| formula | system | functional | d<sub>min</sub>(Nb–Ge), q = +1 [angstrom] | niobium displacement from the lattice site in the +1 charge state [angstrom] | d<sub>min</sub>(Nb–Ge), q = 0 [angstrom] | niobium displacement from the lattice site in the 0 charge state [angstrom] | d<sub>min</sub>(Nb–Ge), q = -1 [angstrom] | niobium displacement from the lattice site in the -1 charge state [angstrom] |
|---|---|---|---|---|---|---|---|---|
| zinc-blende Ge<sub>0.5</sub>Si<sub>0.5</sub> | substitutional Nb impurity at the Si site | DFT (r2SCAN) | 2.49 | 0.95 | 2.49 | 0.65 | 2.50 | 0.12 |